Computed values

[DFT-r2SCAN] Ta8Co3Si in P422: mass per unit volume = 14.71 g/cc, average nearest-neighbor distance = 2.551 angstrom, unit-cell parameter a = 6.115 angstrom, c-axis length = 4.987 angstrom, average distance from Si to its 10 nearest neighbors = 2.614 angstrom, average distance from Co to its 10 nearest neighbors = 2.580 angstrom
[B3LYP] ordered GaP0.4As0.4Sb0.2 in Imm2, #44, on the lattice of Al5P2As2Sb: calculated E_g = 1.46 eV
[MACE-MPA-0 (machine-learned potential)] HfAg5 in P4/mmm, #123 (remark: without LO-TO splitting): highest-frequency Γ mode without LO–TO splitting = 146 cm^-1
[OFR2] ordered Mg0.2Zn0.8Se0.2Te0.8 in R3m, #160, at 4 GPa: V/N = 25.8 Å^3/atom